First-principles data

ZrHfS3Te (space group Pm), 2D sheet, 1-layer
functional: r2SCAN+D3(BJ)
energy of cleavage: 0.29 J/m2

orthorhombic SiS2 (space group Ibam), V substituting for Si, 1 in 12
functional: rVV10
net spin magnetization integrated over the cell: 1 μ_B
largest atomic spin magnetic moment: 0.887 μ_B

L12 Co3V, Pd substitutional on Co, 1 of 24 replaced
functional: r2SCAN-L
remark: doubtful: it includes the strain energy of another functional's geometry
ΔE_sub: 0.48 eV

AgYBaSSe2 (space group Cmcm)
functional: HSE06
theoretical band gap Eg: 2.21 eV

NiAs-type TiSe (space group P63/mmc), (11-20) surface, 5.0 Å film
functional: WC
remark: doubtful: it includes the strain energy of another functional's geometry
surface energy σ: 1.13 J/m2

Ca2CuO3 (space group Immm), As substituting for O (next to 1 Cu), 1 in 15
functional: optB88-vdW
density of electronic states g(E) within roughly 0.4 eV on either side of the Fermi level: 0.238 states/eV per atom

AgGa2Al3 (space group C2/m)
functional: PBEsol
remark: doubtful
density of electronic states g(E) within roughly 0.4 eV on either side of the Fermi level: 0.385 states/eV per atom

indium titanate (space group Cmcm)
functional: HSE06
unit cell dimension a: 3.882 Å
cell length b: 10.59 Å
c lattice constant: 10.30 Å

(11-20)-oriented barium fluosilicate surface (space group R-3m), 7.2 Å thick film
functional: r2SCAN
theoretical band gap Eg: 8.16 eV

Mg2HgZn3S6 (space group Cm), neutral Zn vacancy (site 3 of 3), 36-atom cell, from the pure elements
functional: PET-OMat-S (machine-learned potential)
defect formation energy: 3.65 eV

Sc3Te4 (space group C2/m), (001) surface, 12.6 Å film
functional: vdW-DF2
remark: doubtful: it includes the strain energy of another functional's geometry
surface energy σ: 0.93 J/m2

Au5Ga2Ge2 (gold gallium germanide) (space group C2/m), (110) face, 10.5 Å thick film
functional: r2SCAN
avg. NN distance rNN: 2.535 Å
geometric slab thickness excluding atomic radii: 8.989 Å
shortest interatomic contact: 2.497 Å